the step Si2H6* + F* → SiH3SiH2* + HF* on Mo3Si(110) with Si termination was studied in harmonic transition-state theory on rev-vdW-DF2 (remark: this method missed its lab check on barriers; an adsorbate has partly split), where its log10 of the forward rate constant in s⁻¹ at 200 °C, per site at unit coverages equals 0.2, its log10 of the forward rate constant in s⁻¹ at 300 °C, per site at unit coverages equals 2.4, its log10 of the forward rate constant in s⁻¹ at 400 °C, per site at unit coverages equals 4.0 and its log10 of the reverse reaction rate per site in s⁻¹ at unit coverages and 300 °C equals 7.2.
Within r2SCAN+rVV10, the reaction Ru(dmpd)2 → C14H21Ru* + H* (by C-H scission; Ru(dmpd)2 = bis(2,4-dimethylpentadienyl)ruthenium) at a full inhibitor layer of acetic acid (bound by AcOH → C2H3O2* + ½ H2; 7.6 per nm²) on bare Ru(0001) slab (in-plane cell area 1.57 nm²) (remark: not checked against measurements; from a constrained structure, not a true saddle; the inhibitors move aside, over an unknown barrier) is found to have a saddle-point energy relative to the isolated reactants of 4.06 eV, an activation barrier relative to the adsorbed state of 4.59 eV and a change in transition-state energy due to the inhibitor (inhibited − uninhibited, most favorable site on each) of 7.71 eV.
Within r2SCAN on r2SCAN+rVV10 geometries, a surface O atom (bonded to 3 Ir, and to Zr of the adsorbate; 0.1 Å above the adsorbate-free surface's top heavy atom) beside intact adsorbed Zr(NMe2)4 on Ir(111), with a quarter layer of O in fcc hollows (2×2) (coverage 0.98 per nm²) is found to have a ground-state q_Bader(O) of -0.97 e and a final-state Bader charge of O, including the core-hole charge of -0.71 e.
Within rev-vdW-DF2, the transition state for diffusion of C into the Si-terminated PtSi(011) surface (axes b < a < c, 1.3 C atoms/nm², between its most stable site on the surface and that up to 2.37 Å deep) (remark: the saddle leads to a state with a displaced host atom) is found to have a maximum host-atom displacement of 1.55 Å and a host strain energy E_strain of 2.36 eV.
SiCl4 adsorbed on bare amorphous InGaZnO4 (coverage 0.86 per nm², intact) was studied in r2SCAN+rVV10 (remark: one small patch, and a learned potential made the glass; at best metastable, as a reacted form is lower in r2SCAN+rVV10), where its surface deformation energy equals 0.72 eV, its E_def(adsorbate) equals 2.00 eV, its E_int between the deformed adsorbate and surface equals -4.09 eV, its E_ads,nl (nonlocal dispersion part of the adsorption energy) equals -0.54 eV, its adsorption-induced change in zero-point energy equals 0.02 eV and its top harmonic vibrational wavenumber of the adsorbate equals 695 1/cm.
dissociative ionization of gaseous WO(OH)2 into W(OH)2 + O⁺ + 2 e⁻ by electron impact was studied in PBE0-D3(BJ)//ωB97X-D3(BJ) (remark: not checked against measurements; a ground state's spin is unsure), where its thermochemical reaction threshold ΔE(0 K) equals 21.33 eV.
A surface O atom (bonded to Si, and to Hf of the adsorbate; 0.3 Å below the adsorbate-free surface's top heavy atom) beside the adsorbed product of the step O-HfBr3* + H2S → O-HfBr2(SH)* + HBr (earlier: HfBr4 binds at O-H and loses Br as HBr) on α-cristobalite SiO2(101) surface with 4.9 single silanol groups per nm² (adsorbed at a surface density of 0.61 × 10¹⁴ per cm²) was studied in HSE06 ΔSCF on r2SCAN+rVV10 geometries (remark: its lab check passed, but had no case like this; the product may have lower forms), where its O 1s binding energy (referenced to the vacuum level of the adsorbate-free surface, calibrated to one measured line) equals 537.12 eV and its O 1s core-level shift with respect to the substrate line equals -0.83 eV.
zinc substituted for nickel at the (110) twin boundary in MnP-structured NiSi (1.47 solutes per nm² of boundary) was studied in r2SCAN meta-GGA, where its d_min(Zn-Si) equals 2.42 Å, its d_min(Zn-Ni) equals 2.59 Å, its Bader partial charge on the Zn solute equals 0.22 e and its solute-induced expansion normal to the boundary (relative to the clean boundary) equals 0.07 Å.